DFT results

* am-InGaZnO<sub>4</sub>, O atom (bonded to 1 Ga and 2 Zn at 1.83 to 1.98 Å), quenched sample no. 7, free of defects: r2SCAN (remark: such values missed their lab check; a learned potential made the glass) quadrupole coupling C_Q of ¹⁷O 2.62 MHz, field-gradient asymmetry η 0.72